With HSE06 ΔSCF on r²SCAN+rVV10 geometries, we obtain for a Cl atom (bonded to 3 La of the surface; accepting an H bond from O) of reacted SiHCl3 (split into Cl2HSi (on O) and Cl (on La)) on hydroxylated (0001) slab of hexagonal La$_2$O$_3$ (OH coverage: 10.0 nm⁻²) (0.83 nm⁻² coverage) (remark: not checked against measurements; one of several forms of this termination; the surface is metastable, as it has a lower form; other products may be lower; a little less sure, as it converged slowly) a Cl 2p3/2 BE shift (reference: Cl attached to Si in SiHCl$_3$ vapor) of -4.96 eV.
With RPBE ΔSCF on r²SCAN+rVV10 geometries, we obtain for a Cl atom (bonded to Si) of intact adsorbed SiH3Cl on bare Mo(110) (coverage 0.89 per nm²) (remark: not checked against measurements; at best metastable, as a reacted form is lower) a BE(Cl 2p3/2) + Φ(adsorbate-free surface) − BE(Cl 2p3/2, Cl bonded to Si in SiH$_3$Cl gas) of -2.41 eV.
Calculations on a Cl atom (bonded to Si, and to Hf of the surface; Cl-Si 2.37 Å, Cl-surface Hf 2.70 Å; one of 2 alike) of intact adsorbed Si2Cl6 on bare, unpassivated ($\bar{1}$11) surface of the monoclinic polymorph of HfO$_2$ (0.76 nm⁻² coverage) with r²SCAN ΔSCF on r²SCAN+rVV10 geometries (remark: not checked against measurements; at best metastable, as a reacted form is lower) yield a Cl 2p3/2 BE shift (reference: Cl attached to Si in Si$_2$Cl$_6$ vapor) of -2.78 eV, a Cl 2p3/2 BE shift, initial-state part (reference: Cl bonded to Si in gas-phase Si$_2$Cl$_6$) of -1.24 eV and a screening contribution to the Cl 2p3/2 binding energy shift with respect to Cl bound to Si in gaseous Si$_2$Cl$_6$ of -1.54 eV.
With HSE06 ΔSCF on r²SCAN+rVV10 geometries, we obtain for a Cl atom (bonded to Si; one of 3 alike) of intact adsorbed Si2Cl6 on hydroxylated monoclinic ZrO$_2$($\bar{1}$11) surface (4.5 bridging OH/nm²) (0.75 nm⁻² coverage) (remark: not checked against measurements; partly dissociated, with a bond stretched by over 18%; a bond of the surface opens) a Cl 2p3/2 BE shift (reference: Cl attached to Si in Si$_2$Cl$_6$ vapor) of -2.37 eV.
Calculations on a Cl atom (bonded to W, and to Ir of the surface; one of 4 alike) of intact adsorbed WCl6 on clean Ir(111) surface (0.98 nm⁻² coverage) with r²SCAN ΔSCF on r²SCAN+rVV10 geometries (remark: not checked against measurements; at best metastable, as a reacted form is lower) yield a BE(Cl 2p3/2) + Φ(adsorbate-free surface) − BE(Cl 2p3/2, Cl bonded to W in WCl$_6$ gas) of -2.00 eV, a Cl 2p3/2 BE shift, initial-state part (adsorbate-free surface WF added, reference: Cl bonded to W in gas-phase WCl$_6$) of 0.28 eV and a Cl 2p3/2 BE shift due to final-state effects, referenced to Cl bound to W in WCl$_6$ vapor (WF of the adsorbate-free surface added to the BE) of -2.28 eV.
Calculations on a Cl atom (in Cl3Si; bonded to Si; one of 3 alike) of the adsorbed product of the step Ge-H* + SiCl4 → Ge-SiCl3* + HCl on 2×1-reconstructed Ge(100) slab with both atoms of every dimer singly H-terminated (0.78 nm⁻² coverage) with r²SCAN ΔSCF on r²SCAN+rVV10 geometries (remark: not checked against measurements; the product may have lower forms) yield a Cl 2p3/2 BE shift (reference: Cl attached to Si in SiCl$_4$ vapor) of -2.37 eV, a Cl 2p3/2 BE shift, initial-state part (reference: Cl bonded to Si in gas-phase SiCl$_4$) of -0.46 eV and a screening contribution to the Cl 2p3/2 binding energy shift with respect to Cl bound to Si in gaseous SiCl$_4$ of -1.91 eV.
Calculations on a Cl atom (in ClMoO2; bonded to Mo) of the adsorbed product of the step MoO2Cl2 → MoO2Cl* + Cl* on adsorbate-free cubic-phase TaN(100) with structural distortion (0.65 nm⁻² coverage) with r²SCAN ΔSCF on r²SCAN+rVV10 geometries (remark: not checked against measurements; the thin slab distorts; the surface is metastable, as it has a lower form; the program warned about the relaxation's electronic state; the slab is probably too thin, so it may be 0.4 eV off; the product may have lower forms) yield a BE(Cl 2p3/2) + Φ(adsorbate-free surface) − BE(Cl 2p3/2, Cl bonded to Mo in MoO$_2$Cl$_2$ gas) of -5.12 eV, a Cl 2p3/2 BE shift, initial-state part (adsorbate-free surface WF added, reference: Cl bonded to Mo in gas-phase MoO$_2$Cl$_2$) of -2.70 eV and a Cl 2p3/2 BE shift due to final-state effects, referenced to Cl bound to Mo in MoO$_2$Cl$_2$ vapor (WF of the adsorbate-free surface added to the BE) of -2.42 eV.
Calculations on a Cl atom (bonded to Ti of the surface) of reacted SiH3Cl (split into SiH3 (on Si and Ti) and Cl (on Ti)) on clean C54-TiSi$_2$(001) slab (0.64 nm⁻² coverage) with RPBE ΔSCF on r²SCAN+rVV10 geometries (remark: not checked against measurements; the thin slab distorts; the surface is metastable, as it has a lower form; other products may be lower) yield a BE(Cl 2p3/2) + Φ(adsorbate-free surface) − BE(Cl 2p3/2, Cl bonded to Si in SiH$_3$Cl gas) of -4.52 eV.
Calculations on a Cl atom (bonded to Al, and to Al of the surface; Cl-Al 2.61 Å, Cl-surface Al 2.18 Å) of intact adsorbed AlCl3 on bare a-Al$_2$O$_3$ (0.90 nm⁻² coverage) with r²SCAN ΔSCF on r²SCAN+rVV10 geometries (remark: not checked against measurements; one small patch, and a learned potential made the glass; partly dissociated, with a bond stretched by over 18%; a bond of the surface opens) yield a Cl 2p3/2 BE shift (reference: Cl attached to Al in AlCl$_3$ vapor) of -0.93 eV, a Cl 2p3/2 BE shift, initial-state part (reference: Cl bonded to Al in gas-phase AlCl$_3$) of 0.11 eV and a screening contribution to the Cl 2p3/2 binding energy shift with respect to Cl bound to Al in gaseous AlCl$_3$ of -1.04 eV.